Simulation summary

With r2SCAN+rVV10, we obtain for Ba2 Cu1 O4 Pd1 [P2₁/m, monoclinic] a net magnetization of 0.00 Bohr magnetons per atom.

With r2SCAN+U, we obtain for Gd1 O3 V1 [Pnma, orthorhombic] a net magnetization of 1.00 Bohr magnetons per atom.

With DFT-PBE, we obtain for B1 F7 Pb2 [Cc, monoclinic] a net magnetization of 0.00 Bohr magnetons per atom.

With DFT (r2SCAN), we obtain for Na2Cu2TeO6 [C2/m] a net magnetization of 0.00 Bohr magnetons per atom.

With DFT (r2SCAN), we obtain for Cd1 Na2 Se2 [Ibam, orthorhombic] a net magnetization of 0.00 Bohr magnetons per atom.

Calculations on sodium manganese(III) oxide [P4/mmm, tetragonal] with r2SCAN+U yield a net magnetization of 0.00 Bohr magnetons per atom.

With DFT (r2SCAN), we obtain for Mg2 Pd2 Sn1 [P-3m1, trigonal] a net magnetization of 0.00 Bohr magnetons per atom.

With DFT (r2SCAN), we obtain for Eu2SiO4 [Cmcm] a net magnetization of 2.00 Bohr magnetons per atom. As measured, Eu2SiO4 (orthorhombic, Pnma) has a saturation moment per atom of 1.86 μB (single crystal, 0 K).